First-principles data

Within MACE-MPA-0 (machine-learned potential), a Hg$_\text{Al}$ center (site 2 of 2) in monocalcium aluminate (space group P2$_1$/m, No. 11) (1 of 16 replaced) is found to have a substitution energy E$_{sub}$ of 9.61 eV.
SrNa$_2$O$_2$ (space group P-3m1, No. 164) was studied in DFT (LDA) (remark: doubtful: it includes the strain energy of another functional's geometry), where its heat of formation equals -2.15 eV atom⁻¹.
a (11-20)-oriented IrLiRb$_2$H$_6$ surface (space group P-3m1, No. 164) (8.9 Å thick film) was studied in DFT (r2SCAN), where its CBM depth below vacuum equals 1.68 eV.
Re substituting for Sb (site 2 of 3) in SbTe (space group P-3m1) (1 in 18) was studied in hybrid DFT (HSE06) (remark: doubtful: it includes the strain energy of another functional's geometry), where its substitution energy E$_{sub}$ equals 1.51 eV.
Within DFT (r2SCAN), a (100)-oriented Mo$_7$W$_5$ surface (space group C2/m, No. 12) (13.3 Å thick film) is found to have a work function of 4.70 eV.
Within HISS, SrB$_2$C$_2$ (space group I4/mcm, No. 140) is found to have a calculated direct gap E$_g$,dir of 1.891 eV and a directionally averaged hole effective mass (harmonic mean) of 0.511 m_0.
Zr$_4$C$_2$TeSe (space group P-6m2, No. 187) was studied in DFT-PBEsol, where its elastic stiffness constant C$_{33}$ equals 292.6 GPa, its elastic stiffness constant C$_{44}$ equals 131.0 GPa, its VRH Poisson's ratio equals 0.223, its longitudinal sound speed in the polycrystalline material equals 6.371 km s⁻¹, its transverse elastic wave velocity in the polycrystal equals 3.804 km s⁻¹ and its Debye temperature from elastic wave velocities equals 489.6 K.
a (100)-oriented CoYb$_3$ surface (space group Pnma, No. 62) (14.3 Å thick film) was studied in DFT-PBEsol, where its calculated bandgap equals 0.00 eV.